formula  space group  functional  result
AlRhO3  #160  r2SCAN  density 6.01 g/cm³; energy above competing phases 0 meV/atom; cohesive energy 5.61 eV/atom
CsAgTe  P-6m2  r2SCAN+rVV10  volume 36.6 Å³/atom
NaBO2  P21/c  HSE06  calculated band gap 6.05 eV
rock-salt YP  -  r2SCAN  phonon-limited resistivity at 300 K 34.5 μΩ cm